Calculated properties

Calculations on a (101)-oriented surface of Cs₂PoCl₂Br₄ in I4/mmm (12.5-Å-thick slab) with DFT-PBEsol yield an electron affinity of 3.67 eV.

Calculations on the (001) surface of PbO2 in C2/m (8.4 Å film) with DFT-r2SCAN yield an electron affinity of 7.26 eV.

With HISS, we obtain for a (010)-oriented surface of orthorhombic bismuth vanadate (11.9-Å-thick slab) an electron affinity of 4.34 eV.

With DFT (LDA), we obtain for a two-dimensional structure of ordered Hf₀.₆Zr₀.₂Ti₀.₂Se₂ in Cm (2-layer stack) an electron affinity of 5.53 eV.

Calculations on a (11-20)-oriented surface of Rb₂RhF₆ in P-3m1 (11.8-Å-thick slab) with DFT-HSE06 yield an electron affinity of 6.29 eV.

Calculations on a (010)-oriented surface of Mg₂ZnTe₃ in Cc (6.7-Å-thick slab) with DFT-PBEsol yield an electron affinity of 3.76 eV.

With r2SCAN+D3(BJ)-ATM, we obtain for a (11-20)-oriented surface of CaHgO₂ in P6₃/mmc (8.9-Å-thick slab) an electron affinity of 2.24 eV.

Calculations on Te substituting for Se in a sheet of Mg2SeI2 (1 in 9) with DFT-PBEsol yield an electron affinity of 3.57 eV.

With HISS+SOC, we obtain for the (11-20) surface of K2PbSnAs2 in P3m1 (10.5 Å film) an electron affinity of 2.90 eV.

With DFT-PBEsol, we obtain for a thin film exposing the (100) face of BeCN₂ (thickness ≈ 9 Å, indices referred to the ordered cell, Si substituted for the outermost C) an electron affinity of 4.61 eV.

Calculations on the (110) surface of Pb3Se2Te in P2/m (11.4 Å film) with DFT (LDA) yield an electron affinity of 4.24 eV.

With DFT-HSE06, we obtain for the (110) surface of CdCN2 in I-42d (6.9 Å film) an electron affinity of 2.92 eV.

Calculations on the (100) surface of InAl4Sb5 in I-4m2 (8.8 Å film) with DFT-r2SCAN yield an electron affinity of 4.01 eV.

Calculations on a (11-20)-oriented surface of Pb₃SnS₃Se in R3m (6.3-Å-thick slab) with DFT-PBEsol (remark: doubtful: the cell's symmetry or starting geometry may have kept it from a lower structure) yield an electron affinity of 3.93 eV.

With DFT-HSE06, we obtain for the (001) surface of Na2ThAg2Se4 in C2/m (13.9 Å film) an electron affinity of 2.26 eV.

With HISS, we obtain for a (001)-oriented surface of BeP₂ (beryllium diphosphide) in C2/c (3.7-Å-thick slab) an electron affinity of 3.84 eV.